Simulation summary

the manganese palladium platinum phosphide MnPd4PtP (space group P4/mmm) was studied in DFT-r2SCAN, where its reflectance (450 nm) equals 54 %, its reflectance (550 nm) equals 59 %, its reflectance (633 nm) equals 60 % and its reflectance (650 nm) equals 59 %.
Within DFT-r2SCAN, intermetallic HfZr8 (space group P6/mmm) is found to have a reflectance (450 nm) of 58 %, a reflectance (550 nm) of 57 %, a reflectance (633 nm) of 55 % and a reflectance (650 nm) of 55 %.
intermetallic WPd2Pt3 (space group P2/m) was studied in DFT-r2SCAN, where its reflectance (450 nm) equals 67 %, its reflectance (550 nm) equals 68 %, its reflectance (633 nm) equals 68 % and its reflectance (650 nm) equals 68 %.
intermetallic BaInSn4 (space group F-43m) was studied in DFT-r2SCAN, where its reflectance (450 nm) equals 76 %, its reflectance (550 nm) equals 73 %, its reflectance (633 nm) equals 76 % and its reflectance (650 nm) equals 75 %.
Within r2SCAN+rVV10, the mercury telluride HgTe (space group F-43m) is found to have a reflectance (450 nm) of 33 %, a reflectance (550 nm) of 38 %, a reflectance (633 nm) of 42 % and a reflectance (650 nm) of 42 %.
intermetallic La4YAu5 (space group P4/mmm) was studied in DFT-r2SCAN, where its reflectance (450 nm) equals 46 %, its reflectance (550 nm) equals 67 %, its reflectance (633 nm) equals 56 % and its reflectance (650 nm) equals 56 %.
Zr4SiTe2 (space group I4/mcm) was studied in DFT-r2SCAN, where its reflectance (450 nm) equals 40 %, its reflectance (550 nm) equals 45 %, its reflectance (633 nm) equals 51 % and its reflectance (650 nm) equals 52 %.
intermetallic Mg4AgAu3 (space group R-3m) was studied in DFT-r2SCAN, where its reflectance (450 nm) equals 86 %, its reflectance (550 nm) equals 87 %, its reflectance (633 nm) equals 86 % and its reflectance (650 nm) equals 85 %.